{"compound": "MgPbSSe", "space_group": "P2/m", "system": "neutral antisite lead on the sulfur sublattice (Pb_S), 32 atoms per supercell", "method": "DFT-r2SCAN", "average outward breathing displacement of the defect's nearest neighbours [angstrom]": 0.186, "largest displacement of a host atom [angstrom]": 0.432}
{"compound": "ordered ZnSe0.5Te0.5", "space_group": "R3m", "system": "neutral antisite zinc on the tellurium sublattice (Zn_Te), 28 atoms per supercell", "method": "DFT-HSE06", "average outward breathing displacement of the defect's nearest neighbours [angstrom]": -0.101, "largest displacement of a host atom [angstrom]": 0.306}
{"compound": "Ti2MoNi9", "space_group": "P4/mmm", "system": "neutral Ni vacancy (site 1 of 4), 48-atom cell", "method": "DFT-r2SCAN", "average outward breathing displacement of the defect's nearest neighbours [angstrom]": -0.037, "largest displacement of a host atom [angstrom]": 0.165}
{"compound": "Ba2Mg2Sb2O", "space_group": "P63/mmc", "system": "neutral vacancy on the barium sublattice (V_Ba) (6-fold site), 42 atoms per supercell", "method": "DFT-PBEsol", "average outward breathing displacement of the defect's nearest neighbours [angstrom]": 0.023, "largest displacement of a host atom [angstrom]": 0.054}
{"compound": "Ti4InBiN2 (titanium indium bismuth nitride)", "space_group": "P-6m2", "system": "neutral antisite bismuth on the titanium sublattice (Bi_Ti) (site 2 of 2), 32 atoms per supercell", "method": "DFT-r2SCAN", "average outward breathing displacement of the defect's nearest neighbours [angstrom]": 0.265, "largest displacement of a host atom [angstrom]": 0.277}
{"compound": "AgBi2F8 (silver bismuth fluoride)", "space_group": "C2/m", "system": "neutral vacancy on the bismuth sublattice (V_Bi), 33 atoms per supercell", "method": "DFT-r2SCAN", "average outward breathing displacement of the defect's nearest neighbours [angstrom]": 0.171, "largest displacement of a host atom [angstrom]": 0.762}
{"compound": "TiAu2Zn2 intermetallic", "space_group": "Cmcm", "system": "neutral antisite titanium on the gold sublattice (Ti_Au) (next to 2 Au, 2 Ti and 8 Zn), 30 atoms per supercell", "method": "DFT-r2SCAN", "average outward breathing displacement of the defect's nearest neighbours [angstrom]": 0.005, "largest displacement of a host atom [angstrom]": 0.278}
{"compound": "CoNi2AgAl4 intermetallic", "space_group": "P4/mmm", "system": "neutral vacancy on the nickel sublattice (V_Ni), 32 atoms per supercell", "method": "DFT-r2SCAN", "average outward breathing displacement of the defect's nearest neighbours [angstrom]": -0.028, "largest displacement of a host atom [angstrom]": 0.035}
{"compound": "Rh2Cu5 intermetallic", "space_group": "P-1", "system": "neutral vacancy on the copper sublattice (V_Cu) (next to 9 Cu and 3 Rh), 28 atoms per supercell", "method": "DFT-r2SCAN", "average outward breathing displacement of the defect's nearest neighbours [angstrom]": -0.022, "largest displacement of a host atom [angstrom]": 0.055}
{"compound": "BaIn2S2Se2", "space_group": "Cccm", "system": "neutral antisite barium on the indium sublattice (Ba_In), 28 atoms per supercell", "method": "DFT-r2SCAN", "average outward breathing displacement of the defect's nearest neighbours [angstrom]": 0.324, "largest displacement of a host atom [angstrom]": 0.628}
{"compound": "MgCd3Zn2O6 (magnesium cadmium zinc oxide)", "space_group": "R3", "system": "neutral vacancy on the cadmium sublattice (V_Cd), 24 atoms per supercell", "method": "DFT-r2SCAN", "average outward breathing displacement of the defect's nearest neighbours [angstrom]": 0.060, "largest displacement of a host atom [angstrom]": 0.176}
{"compound": "ordered Cd0.4Zn0.6Te", "space_group": "R3m", "system": "neutral vacancy on the cadmium sublattice (V_Cd) (site 1 of 2), 40 atoms per supercell", "method": "DFT-r2SCAN", "average outward breathing displacement of the defect's nearest neighbours [angstrom]": -0.262, "largest displacement of a host atom [angstrom]": 0.270}
{"compound": "Ca2ScPt4Si3 (calcium scandium platinum silicide)", "space_group": "C222", "system": "neutral antisite silicon on the platinum sublattice (Si_Pt) (site 2 of 3), 30 atoms per supercell", "method": "DFT-PBEsol", "average outward breathing displacement of the defect's nearest neighbours [angstrom]": 0.024, "largest displacement of a host atom [angstrom]": 0.036}
{"compound": "TaNi14Ga intermetallic", "space_group": "P4/mmm", "system": "neutral vacancy on the nickel sublattice (V_Ni) (site 1 of 5), 32 atoms per supercell", "method": "DFT-r2SCAN", "average outward breathing displacement of the defect's nearest neighbours [angstrom]": -0.031, "largest displacement of a host atom [angstrom]": 0.042}
{"compound": "Ca9Sn3O2 (calcium tin oxide)", "space_group": "P-3m1", "system": "neutral vacancy on the calcium sublattice (V_Ca) (14-fold site), 28 atoms per supercell", "method": "DFT-r2SCAN", "average outward breathing displacement of the defect's nearest neighbours [angstrom]": 0.148, "largest displacement of a host atom [angstrom]": 0.386}
{"compound": "CuZnRhO4 (copper zinc rhodium oxide)", "space_group": "Imma", "system": "neutral antisite zinc on the rhodium sublattice (Zn_Rh), 28 atoms per supercell", "method": "DFT-r2SCAN", "average outward breathing displacement of the defect's nearest neighbours [angstrom]": 0.068, "largest displacement of a host atom [angstrom]": 0.112}
{"compound": "BaMo6Te8 (barium molybdenum telluride)", "space_group": "R-3", "system": "neutral vacancy on the tellurium sublattice (V_Te) (4-fold site), 30 atoms per supercell", "method": "DFT-r2SCAN", "average outward breathing displacement of the defect's nearest neighbours [angstrom]": 0.035, "largest displacement of a host atom [angstrom]": 0.178}
{"compound": "RhNiZn2", "space_group": "Fm-3m", "system": "neutral Rh vacancy, 32-atom cell", "method": "DFT-r2SCAN", "average outward breathing displacement of the defect's nearest neighbours [angstrom]": -0.102, "largest displacement of a host atom [angstrom]": 0.102}
{"compound": "Sr2Bi2O2Te3", "space_group": "C2/m", "system": "neutral antisite tellurium on the bismuth sublattice (Te_Bi), 27 atoms per supercell", "method": "DFT-r2SCAN", "average outward breathing displacement of the defect's nearest neighbours [angstrom]": -0.126, "largest displacement of a host atom [angstrom]": 0.126}
{"compound": "K3OBr", "space_group": "P4/mbm", "system": "neutral vacancy on the bromine sublattice (V_Br), 30 atoms per supercell", "method": "DFT-r2SCAN", "average outward breathing displacement of the defect's nearest neighbours [angstrom]": 0.040, "largest displacement of a host atom [angstrom]": 0.106}
{"compound": "Y3Ni8Ag", "space_group": "Cm", "system": "neutral Y-on-Ni antisite (site 2 of 4), 36-atom cell", "method": "DFT-r2SCAN", "average outward breathing displacement of the defect's nearest neighbours [angstrom]": 0.089, "largest displacement of a host atom [angstrom]": 0.174}
{"compound": "Hg3Zn3S2Se4", "space_group": "P3m1", "system": "neutral Hg-on-Zn antisite (site 3 of 3), 48-atom cell", "method": "DFT-HSE06", "average outward breathing displacement of the defect's nearest neighbours [angstrom]": 0.145, "largest displacement of a host atom [angstrom]": 0.180}
{"compound": "In2Ga3AsSb4", "space_group": "Cm", "system": "neutral antisite antimony on the gallium sublattice (Sb_Ga) (site 2 of 3), 30 atoms per supercell", "method": "DFT-r2SCAN", "average outward breathing displacement of the defect's nearest neighbours [angstrom]": 0.255, "largest displacement of a host atom [angstrom]": 0.259}
{"compound": "CaCuSn intermetallic", "space_group": "P31m", "system": "neutral vacancy on the tin sublattice (V_Sn), 27 atoms per supercell", "method": "DFT-r2SCAN", "average outward breathing displacement of the defect's nearest neighbours [angstrom]": 0.230, "largest displacement of a host atom [angstrom]": 0.289}
{"compound": "Ti3SiO8", "space_group": "Pm", "system": "neutral vacancy on the oxygen sublattice (V_O) (site 4 of 8), 24 atoms per supercell", "method": "DFT-r2SCAN", "average outward breathing displacement of the defect's nearest neighbours [angstrom]": 0.196, "largest displacement of a host atom [angstrom]": 0.348}
{"compound": "Zr4C2NO", "space_group": "R-3m", "system": "neutral vacancy on the oxygen sublattice (V_O), 32 atoms per supercell", "method": "DFT-r2SCAN", "average outward breathing displacement of the defect's nearest neighbours [angstrom]": 0.000, "largest displacement of a host atom [angstrom]": 0.036}
{"compound": "Na2MnGeO4", "space_group": "Pc", "system": "neutral Na vacancy (site 1 of 2), 32-atom cell", "method": "DFT-r2SCAN", "average outward breathing displacement of the defect's nearest neighbours [angstrom]": 0.214, "largest displacement of a host atom [angstrom]": 0.323}
{"compound": "Cd5B3O9Cl", "space_group": "Cm", "system": "neutral vacancy on the boron sublattice (V_B) (site 2 of 2), 36 atoms per supercell", "method": "DFT-HSE06", "average outward breathing displacement of the defect's nearest neighbours [angstrom]": -0.023, "largest displacement of a host atom [angstrom]": 0.910}
{"compound": "NbW4Mo intermetallic", "space_group": "P3m1", "system": "neutral vacancy on the tungsten sublattice (V_W) (next to 8 W), 36 atoms per supercell", "method": "DFT-r2SCAN", "average outward breathing displacement of the defect's nearest neighbours [angstrom]": -0.021, "largest displacement of a host atom [angstrom]": 0.036}
{"compound": "Pb8SSe3Te4", "space_group": "R-3m", "system": "neutral vacancy on the lead sublattice (V_Pb) (next to 3 Se and 3 Te), 32 atoms per supercell", "method": "DFT-r2SCAN", "average outward breathing displacement of the defect's nearest neighbours [angstrom]": 0.029, "largest displacement of a host atom [angstrom]": 0.250}
{"compound": "CaMnRhP2 (calcium manganese rhodium phosphide)", "space_group": "I-4m2", "system": "neutral antisite manganese on the phosphorus sublattice (Mn_P), 25 atoms per supercell", "method": "DFT-r2SCAN", "average outward breathing displacement of the defect's nearest neighbours [angstrom]": 0.034, "largest displacement of a host atom [angstrom]": 0.207}
{"compound": "RuRh6Pd intermetallic", "space_group": "P4/mmm", "system": "neutral vacancy on the rhodium sublattice (V_Rh) (next to 2 Pd, 8 Rh and 2 Ru), 32 atoms per supercell", "method": "DFT-r2SCAN", "average outward breathing displacement of the defect's nearest neighbours [angstrom]": -0.029, "largest displacement of a host atom [angstrom]": 0.081}